Calculated properties

According to r²SCAN+rVV10//rev-vdW-DF2, CH₄* → CH₃* + H* on Ir(111) precovered with 5.8 CH₃C/nm² (1.03 nm² cell) (remark: not checked against measurements) has a ΔE of reaction with adsorbates at infinite separation of 0.00 eV.

At the LDA on r²SCAN+rVV10 geometries level, a free-standing (100) film of 2 cation layers cut from polar orthorhombic (Pca21) Hf0.5Zr0.5O2 (polar axis c, Hf and Zr in alternate planes, with 2 H2O taken up on each face per 26 Å² cell) (remark: not checked against measurements) shows an E_rel w.r.t. monoclinic P21/c bulk and H₂O(g) at 0 K of -341.6 meV per cation and a parent-crystal ΔE vs. bulk monoclinic (P21/c) of 43.3 meV per cation.

At the transition-state theory on rev-vdW-DF2//r²SCAN+rVV10 level, the reaction O-H* + HfCp2Cl2 → O-Hf(C5H5)Cl2* + CpH (HfCp2Cl2 = dichlorobis(cyclopentadienyl)hafnium) on hydroxylated m-ZrO₂(1̄11), bridging OH coverage 4.5 nm⁻² (1.33 nm² cell, gas at 10 Pa) (remark: this method missed its lab check on sticking probabilities; a higher saddle may lie on the way; a lower path may exist; includes a rearrangement of the surface; other bonds change too; with estimated vibrations) shows a base-10 logarithm of the per-site net rate in s⁻¹ at 150 °C, assuming no competing reactions of -1.2, a base-10 logarithm of the per-site net rate in s⁻¹ at 250 °C, assuming no competing reactions of -0.7, a base-10 logarithm of the per-site net rate in s⁻¹ at 350 °C, assuming no competing reactions of -0.9 and a base-10 logarithm of the per-site net rate in s⁻¹ at 450 °C, assuming no competing reactions of -1.0.

At the ωB97M-V/C-PCM//B3LYP-D4 with no outer waters and a literature proton hydration energy level, the dissociation of aqueous [Al(C₆H₅O₂)(H₂O)₄]²⁺ into [Al(C₆H₄O₂)(H₂O)₄]⁺ and H⁺ (ligand, in any protonation state: catecholate) (remark: the same calculation in ωB97M-V/SMD missed its lab check) shows an acid ionization constant (pK_a) at 25 °C of -7.6.